First-principles data

formula  space group  system  theory  remark  result
magnesium oxide  No. 225  interstitial As, [defect] = 1×10²⁰ cm⁻³, q = -1, ignoring scattering from mobile carriers  r2SCAN + T-matrix and Boltzmann transport  this method missed its lab check on dopants that give free carriers; the defect's scattering is probably a little low  mean phonon-defect scattering rate τ⁻¹ at 2 THz from the force-constant perturbation VK alone 30 ns⁻¹; mean phonon-defect scattering rate τ⁻¹ at 3 THz from the force-constant perturbation VK alone 440 ns⁻¹; mean phonon-defect scattering rate τ⁻¹ at 4 THz from the force-constant perturbation VK alone 540 ns⁻¹; mean phonon-defect scattering rate τ⁻¹ at 6 THz from the force-constant perturbation VK alone 370 ns⁻¹; mean phonon-defect scattering rate τ⁻¹ at 8 THz from the force-constant perturbation VK alone 260 ns⁻¹; mean phonon-defect scattering rate τ⁻¹ at 12 THz from the force-constant perturbation VK alone 350 ns⁻¹
α-cristobalite SiO2(101) with 4.9 single silanols per nm²  -  band of the bend of OH bonded to Si (mixed with the Si-O stretch of OH bonded to Si; motion of the slab's own bonds; 3 modes per cell) at the reacting site after the step O-H* + HfBr4 → O-HfBr3* + HBr, 1.6 nm² cell  rev-vdW-DF2  such values missed their lab check in r2SCAN+rVV10; the product may have lower forms; less sure, as it couples to atoms that were held  intensity-weighted average harmonic wavenumber 856 cm-1
amorphous Ga-Zn-O with Ga:Zn = 1:1  -  Ga atom (bonded to 5 O; 3.31 Å from the defect) at interstitial H (charge -1; as a hydroxyl; nearest metals Zn at 2.3 Å, Zn at 2.5 Å, Zn at 2.6 Å, Zn at 2.6 Å and Ga at 2.8 Å)  LAK on r2SCAN geometries  such values missed their lab check; a learned potential made the glass; metals trap two of the electrons  NQCC C_Q for Ga-71 10.8 MHz
reaction HF + SiH2(OH)(GeH3) → SiHF(OH)(GeH3) + H2 in aqueous solution  -  1 M in pure H2O, no dissociation, no explicit solvent waters  ωB97M-V/C-PCM//B3LYP-D4  checked against only a few measurements  Gibbs free energy change for the reaction at 25 °C -117.8 kJ/mol
isolated slab with 6 metal-atom layers built from bulk ferroelectric Pca21 HfO2 in the (100) orientation  -  polar axis c, 1×2 cell, bare, doped with 1 N for O and 1 F for O per 51 Å² cell, dopants in the middle layers  r2SCAN+rVV10  not checked against measurements; the doped film is only metastable  average number of cations coordinated to F 3; mean distance from F to its bonded neighbours 2.230 angstrom; avg. F partial charge (Bader) -0.80 e; average number of cations coordinated to N 4; mean distance from N to its bonded neighbours 2.140 angstrom; avg. N partial charge (Bader) -1.69 e
cubic diamond (carbon)  -  Os at a substitutional site, charge -1, spin 1/2, about C3v symmetry, nucleus: C with 4 C at 1.52 to 1.55 Å, 4.03 Å from the atom with the most spin, mean of 3 alike  HSE06  -  ¹³C hyperfine tensor eigenvalue with the smallest absolute value 22.9 MHz; intermediate-magnitude principal value of the ¹³C hyperfine tensor 23.1 MHz; ¹³C hyperfine principal value Azz (largest in magnitude) 27.2 MHz; core-polarization contribution to the ¹³C isotropic hyperfine coupling constant -0.96 MHz
amorphous In-Ga-Zn oxide (In:Ga:Zn = 1:4:1)  -  O atom (neighbours Ga at 1.84 Å (which has 4 O), Zn at 2.03 Å (4 O), In at 2.07 Å (5 O)), defect-free, quenched sample 6, 1 eV broadening, energy scale calibrated to ZnO's measured peak  r2SCAN with a full core hole  not checked against measurements; a learned potential made the glass  O K-edge absorption intensity at the top of peak 1 of 4 (as a cross section) 0.96 Mb; maximum cross-section σ_max of O K-edge absorption peak 2 of 4 0.84 Mb; O K-edge XAS peak height (absolute cross section, 3rd of 4 peaks) 0.78 Mb; maximum cross-section of the 4th of 4 peaks in the O K-edge absorption spectrum 0.34 Mb
a Si vacancy near the interface of SiO2 on 4H-SiC(1-100)  -  3.8 Å into the 4H-SiC from interface 2, at a site bonded to 4 C  TASK  one site in one model; the defect moves or rebonds away from this site; the same calculation in HSE06 missed its lab check  trap energy ET − EV for the +2/+1 transition, with EV of 4H-SiC 0.96 eV; trap energy ET − EV for the +1/0 transition, with EV of 4H-SiC 1.72 eV; trap energy ET − EV for the 0/-2 transition, with EV of 4H-SiC 1.59 eV
amorphous In-Ga-Zn oxide (In:Ga:Zn = 1:2:1)  -  O atom (bonded to 1 In and 2 Ga; 3.33 Å from the defect) at an O vacancy holding one H (charge -1; as H on metal; the missing O was bonded to 1 In, 1 Ga and 1 Zn; nearest metals Ga at 1.6 Å, Zn at 1.7 Å, In at 2.5 Å, Zn at 3.2 Å and Ga at 3.2 Å)  LAK on r2SCAN geometries  such values missed their lab check; a learned potential made the glass; metals trap two of the electrons, and in HSE06 such forms are almost never as stable as charge +1  ¹⁷O NMR quadrupolar coupling parameter C_Q 5.62 MHz
bare bixbyite In2O3(111)  -  recoil ejection of O from the surface, kick along the outward normal to the O atom, which has 3 O-In bonds to the surface and is outermost, 1.78 nm² cell at 0 K  r2SCAN  -  mean length of its O-In bonds to the surface before the kick 2.14 angstrom; Bader effective charge of the struck oxygen atom before momentum transfer -1.22 e; average QTAIM charge of the In atoms directly bonded to it before the impulse 1.90 e
gaseous CrCp  -  name: (cyclopentadienyl)chromium  CCSD(T)//ωB97X-D3(BJ)  -  adiabatic electron affinity (EA_a) 0.97 eV
Si(NH2)3-NH2 + H3PO4 reaction in water (Si–N bond breaking, silicon nitride cluster model)  -  plus 4 explicit H2O, etchant conc. 1 M, proceeding associatively  ωB97M-V/C-PCM//B3LYP-D4  this method missed its lab check; in ωB97M-V/SMD it lies below a neighboring minimum, so is no barrier from that side  free energy of the H-transfer transition state TS3 relative to the isolated reactants at 25 °C -48.4 kJ/mol
isolated B adatom on Au(111)  -  -  r2SCAN+rVV10  this method missed its lab check on barriers  lowest hopping diffusion barrier 0.167 eV
zirconium silicate  No. 141  O vacancy complexed with the O vacancy, charge +1, spin 1/2, about C2v symmetry, nucleus: O with 1 Si at 1.63 Å and 2 Zr at 2.05 to 2.29 Å, 5.52 Å from the atom with the most spin, mean of 2 alike  HSE06  -  p-projected spin magnetization within the atom's PAW sphere 0.002 electrons
zinc-blende boron nitride  -  Mg–vacancy pair moving on the B sublattice, path: the lowest for long-range travel, charge -4  HSE06  the pair may not be bound; not checked against measurements  activation energy for migration 3.21 eV; migration volume ΔVm = ∂Em/∂P 0.5 Å^3; dE_m/dε for in-plane biaxial strain, (001) plane (ε > 0 in tension, min. over orientations) -141 meV/%; strain derivative of the migration barrier for biaxial strain in the (001) plane (tensile positive), maximum over orientations 171 meV/%; lowest (signed) strain coefficient of the migration energy among orientations, under uniaxial tension along [110] -130 meV/%; maximum strain derivative of the migration barrier over orientations, uniaxial stress along [110] (tensile strain positive) 99 meV/%
hydroxylated α-Al2O3(0001), with 15.3 bridging OH per nm²  -  band of the Al-O stretch of OH bonded to two Al and Hf (mixed with the Al-O stretch of OH bonded to two Al; one mode per cell) at the reacting site after the step O-H* + O-Hf(OH)3* → (O)2Hf(OH)2* + H2O (earlier: HfCl4 binds at O-H and loses Cl as HCl, then H2O replaces the grafted group's Cl with OH, releasing HCl (three times)), 1.4 nm² cell  PBEsol  the product may have lower forms  average bond length for the stretching mode 1.846 angstrom
4H-silicon carbide  -  Ge-for-Si substitution complexed with a B-for-C substitution, minimum-energy configuration at every charge state  r2SCAN  the spin is unsure; not checked against measurements  algebraically smallest eigenvalue of Pij, the elastic dipole tensor, in the +1 charge state with EF at the valence-band edge (positive if the crystal expands) 8.1 eV; elastic dipole tensor, middle principal component, q = +1, EF at VBM, positive if the defect expands the lattice 9.3 eV; largest principal value of the elastic dipole tensor in charge state +1 with the Fermi level at the VBM (positive for lattice expansion) 14.1 eV
HZO  No. 7  interstitial H complexed with the O vacancy, O site, 2 Hf + 2 Zr neighbours at a mean 2.19 Å, net moment 0 μB at charge -1 and 1 μB at charge -2, metastable form at charge -2  HISS  -  mass-weighted lattice relaxation ΔQ between the -1 and -2 charge states 2.29 amu^½ Å; largest single-atom relaxation between charge states -1 and -2 0.23 angstrom
a-InGaZnO (In:Ga:Zn = 5:1:6)  -  O atom (bonded to 1 In and 3 Zn; 3.70 Å from the defect) at interstitial H (charge -1; as H on metal; nearest metals Zn at 1.7 Å, Zn at 1.8 Å, Zn at 2.9 Å, Zn at 2.9 Å and In at 3.1 Å)  HSE06 on r2SCAN geometries  such values missed their lab check; a learned potential made the glass; usually not the lowest form at this charge  ¹⁷O NMR quadrupolar coupling parameter C_Q -5.04 MHz
V_O+H complex in a-InLaO with In:La = 5:1  -  -  HISS  a learned potential made the glass; not checked against measurements; in r2SCAN it would probably ionise first at some sites  σ(Em,min) over sites, metal-bound H → OH, q = +1 0.37 eV; standard deviation among sites of the lowest barrier to a single H jump between cations, q = +1 0.51 eV
pristine anatase TiO2(101)  -  ordered monolayer of C6H6O (R-OH → RO* + H*, R = phenyl, H* on a surface anion), 5.17 molecules per square nanometre, with 2 in the computational cell  optB88-vdW on rev-vdW-DF2 geometries  not checked against measurements  per-molecule reaction energy ΔEr (from the uncoated surface and gaseous reactant, ΔEr < 0 favorable) -1.27 eV
niobium disilicide  No. 180  Ni-for-Nb substitution  PBEsol on r2SCAN geometries  not checked against measurements  solution energy of Ni relative to bulk Ni and bulk Nb 2.32 eV
the reaction SiF4* → SiF3* + F* on Si-terminated tetragonal WSi2(112) precovered with 14.5 Si per nm²  -  1.24 nm² cell  harmonic transition-state theory on r2SCAN+rVV10//rev-vdW-DF2  the same calculation in rev-vdW-DF2 missed its lab check on clean surfaces' barriers; the barrier may be far too high, as the path may not begin at the reactant's lowest pose; the search may have missed a lower arrangement of the layer; DFT didn't follow the whole path  common logarithm of the reaction probability per molecule striking the surface from the gas at 300 °C -7.4
a-InGaZnO (In:Ga:Zn = 1:1:2)  -  O atom (bonded to 1 In and 2 Ga; 3.23 Å from the defect) at an O vacancy (charge 0; the missing O was bonded to 1 In and 2 Zn; nearest metals Zn at 1.6 Å, Zn at 1.6 Å, In at 2.1 Å, Zn at 2.8 Å and In at 3.0 Å)  HSE06 on r2SCAN geometries  such values missed their lab check; a learned potential made the glass  ¹⁷O NMR quadrupolar coupling parameter C_Q 5.92 MHz
hydroxylated bixbyite Y2O3(111) surface with 3.1 bridging OH groups per nm²  -  N atom (in C6H18N3Ti; bonded to 2 C and Ti) of the adsorbed product of the step O-H* + Ti(NMe2)4 → O-Ti(NMe2)3* + HNMe2, surface coverage 0.52 nm⁻²  PBEsol ΔSCF on r2SCAN+rVV10 geometries  not checked against measurements; the product may have lower forms  N 1s core-level shift with respect to N bound to 2 C and Ti in gaseous Ti(NMe2)4 -0.47 eV
bare Ag(111) surface  -  C atom (in C2H5; bonded to 3 H and C) of the adsorbed product of the step ZnEt2 → ZnEt* + Et*, surface coverage 0.87 nm⁻²  r2SCAN on r2SCAN+rVV10 geometries  the product may have lower forms  ground-state Bader charge of C -0.01 e; Bader charge of C with the core hole (hole charge included) -1.12 e; core-hole-induced increase in the adsorbate's Bader electron count (overestimates CT) 0.56
organosilicate glass (SiCOH) in porous form (methyl:Si = 2:3, cell formula Si27C18O45H54)  -  one NO molecule, at one supercell's bottleneck, with a closest N–H contact of 2.71 Å and its centre 2.66 Å from the nearest atom of the empty host  rev-vdW-DF2 on r2SCAN+rVV10 geometries  not checked against measurements; the glass is a bond-switching model; the search can miss sites where the gas takes an electron or reacts; the top is approximate, as no saddle converged  Ea for permeation (highest transition state on the easiest route through the glass vs. the free gas) -0.19 eV; migration energy Em (deepest site to the peak of the lowest-barrier path across the glass) 0.05 eV
otherwise H-covered Ge(110)  -  reaction I* + H* → HI(g) (recombinative desorption) at two bonded surface atoms (Ge-I and Ge-H), 1.36 nm² cell  r2SCAN+rVV10  this method missed its lab check on barriers  activation barrier 2.01 eV; reverse activation energy from the adsorbed products 0.01 eV; effective energy barrier including the desorption step (largest climb from any state to any later state) 2.40 eV
adlayer of NiCp on Al-terminated Ni2Al3(10-11)  -  1.93 nm² of surface per periodic cell  RPBE//rev-vdW-DF2  not checked against measurements  integral formation energy per adsorbate at 0.5 nm⁻², Ni(s)/CH4(g)/H2(g) references 4.66 eV; integral formation energy per adsorbate at 1.0 nm⁻², Ni(s)/CH4(g)/H2(g) references 4.67 eV; integral formation energy per adsorbate at 1.6 nm⁻², Ni(s)/CH4(g)/H2(g) references 4.69 eV; integral formation energy per adsorbate at 2.1 nm⁻², Ni(s)/CH4(g)/H2(g) references 4.70 eV; integral formation energy per adsorbate at 2.6 nm⁻², Ni(s)/CH4(g)/H2(g) references 4.99 eV; integral formation energy per adsorbate at 3.1 nm⁻², Ni(s)/CH4(g)/H2(g) references 5.28 eV
amorphous Ga-Zn-O with Ga:Zn = 1:5  -  Ga atom (bonded to 4 O; 3.76 Å from the defect) at an O vacancy holding one H (charge +1; as H on metal; the missing O was bonded to 1 Ga and 3 Zn; nearest metals Ga at 1.8 Å, Zn at 2.1 Å, Zn at 2.6 Å, Zn at 2.8 Å and Ga at 3.2 Å)  r2SCAN  not checked against measurements; a learned potential made the glass; without the cell's charged background, about 0.2 eV higher per unit of positive charge; with the core hole its sign may differ  initial-state Ga 1s core-level binding energy shift relative to the Ga average in the defect-free film 0.25 eV; initial-state contribution to the Ga 1s binding energy shift, referenced to the same atom with no defect present 0.09 eV
interstitial H in non-crystalline In-Ge oxide of metal ratio In:Ge = 5:1  -  155-atom model no. 2, EF = E_CBM, chemical potential from ½H2  DD-PBE0  a learned potential made the glass; not checked against measurements; corrected for the glass's own relaxation  formation energy at the most stable site in charge state +1 -1.54 eV
amorphous LaAlO3  -  one He atom, at one cell's bottleneck, in a ring of 2 Al, 2 La and 4 O atoms, centred 1.83 Å from the nearest atom of the undisturbed glass, closest contact He to O 2.09 Å  r2SCAN+rVV10  not checked against measurements; a learned potential made the glass; the top is approximate, as no saddle converged  Ea for permeation (highest transition state on the easiest route through the glass vs. the free gas) 1.41 eV; migration energy Em (deepest site to the peak of the lowest-barrier path across the glass) 1.24 eV; zero-point energy correction to the permeation barrier 0.07 eV